crystal, space group, system, functional, remark, result
A15 Nb3Si, #223, "Co on the Nb site (Co_Nb), substituted fraction x = 1/24", LDA, -, density of states within about 0.4 eV of the Fermi level 0.955 states/eV per atom
tetragonal As3 Au1 Ni4 Y2, #115, "neutral missing Y atom (v_Y), 30-atom simulation cell", r²SCAN, -, density of states within about 0.4 eV of the Fermi level 0.595 states/eV per atom
tetragonal In1 Sc1, #123, "neutral missing In atom (v_In), 32-atom simulation cell", r²SCAN, -, density of states within about 0.4 eV of the Fermi level 0.858 states/eV per atom
hexagonal Ir1 Mg4 Pt1 Sn2, #187, -, r²SCAN, -, density of states within about 0.4 eV of the Fermi level 0.193 states/eV per atom
monoclinic Pb4 S3, #12, -, HSE, -, density of states within about 0.4 eV of the Fermi level 0.308 states/eV per atom
Co7NiB8, Pm, "neutral O interstitial, 32-atom cell", OFR2, "doubtful: the average over energy may be far from the value at the Fermi level itself, and can even change the other way", density of states within about 0.4 eV of the Fermi level 0.385 states/eV per atom
monoclinic As1 La4 S2 Sn1, #10, "P on the As site (P_As), substituted fraction x = 1/4", HSE, -, density of states within about 0.4 eV of the Fermi level 0.263 states/eV per atom
GdPt2Si2, P4/nmm, "Co substituting for Pt (5-fold site), 25% Co", r²SCAN, -, density of states within about 0.4 eV of the Fermi level 0.500 states/eV per atom; spin polarisation near the Fermi level -2.27 %; net spin moment of the cell 14.51 μB; largest spin moment on one atom 7.116 μB
rhombohedral Ca1 La3 Pt8, #160, -, HSE, -, density of states within about 0.4 eV of the Fermi level 0.429 states/eV per atom
Pd9Al2Bi, P4/mmm, "neutral Pd vacancy (site 1 of 4), 48-atom cell", HSE, -, density of states within about 0.4 eV of the Fermi level 0.402 states/eV per atom
tetragonal Mg1 Pd5 Zn2, #139, -, HSE12s, -, density of states within about 0.4 eV of the Fermi level 0.171 states/eV per atom
trigonal Pt1 Se2 Te2 Zr1, #156, "neutral missing Se atom (v_Se) (site 3 of 4), 36-atom simulation cell", HSE, -, density of states within about 0.4 eV of the Fermi level 0.333 states/eV per atom
orthorhombic Cu1 F5 Pd1 Rb1, #74, -, GGA-PBEsol, -, density of states within about 0.4 eV of the Fermi level 0.388 states/eV per atom; spin polarisation near the Fermi level -57.60 %; largest spin moment on one atom 0.580 μB
1T-NbSe2, -, "Sb on the Nb site (Sb_Nb), substituted fraction x = 1/9", GFN1-xTB (tight binding), doubtful: it relaxed to a cell whose proportions differ from the given one's by over 8%, density of states within about 0.4 eV of the Fermi level 0.900 states/eV per atom
rhombohedral B2 C1 Np1, #166, "neutral B on the C site (B_C), 24-atom simulation cell", GGA-PBEsol, -, density of states within about 0.4 eV of the Fermi level 1.226 states/eV per atom; spin polarisation near the Fermi level 69.47 %; net spin moment of the cell 18.1 μB; largest spin moment on one atom 2.746 μB
tetragonal Ag1 Ga12 Y3, #123, -, TM, -, density of states within about 0.4 eV of the Fermi level 0.340 states/eV per atom